Within r2SCAN with spin–orbit coupling, p-type conduction in NbCoSn half-Heusler (remark: The undoped crystal's own electrons and holes change the coefficient by 10 μV/K or more up to 10¹⁹ per cm³ at 900 K, and the second set's often at heavier doping and lower temperature too. Those values hang on the gap, and on giving electrons and holes the same relaxation time. HSE06 gives these bands a gap of 1.41 eV) is found to have a thermopower at 600 K for a doping level of 1e+18 cm⁻³ of 825 μV K⁻¹, a thermopower at 600 K for a doping level of 1e+19 cm⁻³ of 627 μV K⁻¹, a thermopower at 600 K for a doping level of 1e+20 cm⁻³ of 429 μV K⁻¹ and a thermopower at 600 K for a doping level of 1e+21 cm⁻³ of 238 μV K⁻¹.
Within HSE06 with spin–orbit coupling, p-type conduction in alpha-Zr₂N₂S is found to have a thermopower at 900 K for a doping level of 1e+18 cm⁻³ of 556 μV K⁻¹, a thermopower at 900 K for a doping level of 1e+19 cm⁻³ of 360 μV K⁻¹, a thermopower at 900 K for a doping level of 1e+20 cm⁻³ of 182 μV K⁻¹ and a thermopower at 900 K for a doping level of 1e+21 cm⁻³ of 76 μV K⁻¹.